DFT results

Formula	Symmetry	System	Method	Remark	E_f [eV per atom]
rhombohedral NbBiAgLiO6	R3	-	DFT-PBE	-	-1.46
monoclinic CdMg5O6	C2/m	-	MACE-MPA-0+D3(BJ) (machine-learned potential)	-	-2.63
monoclinic BiSb3Se3Te3	Pm	-	DFT (LDA)	doubtful: it includes the strain energy of another functional's geometry	-0.23
Sn2SSe3	P21/m	sheet, 1 layer	LAK	doubtful: it includes the strain energy of another functional's geometry	-0.34
rhombohedral Al4CoRu	R-3m	-	PET-OMat-S (machine-learned potential)	-	-0.31
anti-CdI2-type Ti2O	P-3m1	-	SevenNet-0 (machine-learned potential)	-	-1.85
monoclinic NbAlO4	C2/m	-	DFT-PBEsol	-	-2.95
rhombohedral ordered Cd0.5Hg0.5S0.5Se0.5	R3m	-	PET-OMAD-S (machine-learned potential)	-	-0.39